{"formula": "SiCl2 on low-cristobalite SiO2(101) with OSiMe3 and OH densities of 2.4 and 2.4 per nm², respectively", "case": "adsorbed as the whole molecule, 0.61 per square nanometre", "xc": "HSE06-D3//r2SCAN+rVV10", "remark": "not checked against measurements; distant slab atoms move, so it may depend on the cell's size; one of several forms of this termination; at best metastable, as a reacted form is lower in r2SCAN+rVV10", "adsorption energy (negative if bound) [eV]": -0.89}
{"formula": "RuCp2 adsorbed on Si(100)-(2×1), with one OH and one H on each dimer, and every OH on the same side of the row", "case": "adsorbed as the whole molecule, 0.85 per square nanometre", "xc": "RPA+rSE@PBEsol//r2SCAN+rVV10", "remark": "not checked against measurements", "adsorption energy (negative if bound) [eV]": -0.83}
{"formula": "adsorption system of NF3 on hydroxylated Al2O3(0001) (α phase), 15.3 bridging OH nm^-2", "case": "adsorbed as the whole molecule, 0.73 per square nanometre", "xc": "HSE06-D3//r2SCAN+rVV10", "remark": "not checked against measurements", "adsorption energy (negative if bound) [eV]": -0.18}
{"formula": "SiCl2 adsorbate on a fluorinated m-HfO2(-111) slab, 18.3 F atoms/nm²", "case": "adsorbed as the whole molecule, 0.76 per square nanometre", "xc": "rev-vdW-DF2//r2SCAN+rVV10", "remark": "not checked against measurements; the surface is metastable, as it has a lower form", "adsorption energy (negative if bound) [eV]": -0.38}